the transition state for diffusion of F into the stepped Rh(211) surface, 1.4 F atoms/nm², between its most stable site on the surface and that up to 2.15 Å deep
functional: rev-vdW-DF2
remark: the saddle leads to a state with a displaced host atom
vertical offset of F above the highest atoms of the clean substrate: -1.89 Å
shortest F–Rh distance: 2.04 Å
QTAIM charge of F: -0.64 e

the transition state for diffusion of F into the Si-terminated ZrSi2(021) surface, axes c < a < b, the most weakly bound atom of an adsorbed layer of 9.8 F atoms/nm² (6 per cell), with the others left on the surface, between its most stable site on the surface and that up to 2.58 Å deep
functional: rev-vdW-DF2
remark: a whole plane shifted sideways, so it may depend on the slab's size; the saddle leads to a state with another adatom moved
vertical offset of F above the highest atoms of the clean substrate: -0.67 Å
shortest F–Si distance: 1.76 Å
shortest F–Zr distance: 2.13 Å
shortest distance from this fluorine atom to another fluorine atom of the layer: 3.30 Å
QTAIM charge of F: -0.92 e

atomic fluorine incorporated interstitially just below the (110)-oriented Mo surface, F adlayer at 10.7 at./nm² (6 at./cell), most weakly held atom buried at its energetically preferred site 2.15–4.3 Å down, rest of the layer still on the surface
functional: rev-vdW-DF2
vertical offset of F above the highest atoms of the clean substrate: -3.07 Å
shortest F–Mo distance: 2.05 Å
shortest distance from this fluorine atom to another fluorine atom of the layer: 5.40 Å
QTAIM charge of F: -0.81 e

subsurface F_i at the N-terminated ε-TaN(10-11) surface, F adlayer at 4.8 at./nm² (4 at./cell), most weakly held atom buried at its energetically preferred site 2.15–4.3 Å down, rest of the layer still on the surface
functional: rev-vdW-DF2
vertical offset of F above the highest atoms of the clean substrate: -3.90 Å
shortest F–Ta distance: 2.08 Å
shortest F–N distance: 2.35 Å
shortest distance from this fluorine atom to another fluorine atom of the layer: 5.24 Å
QTAIM charge of F: -0.76 e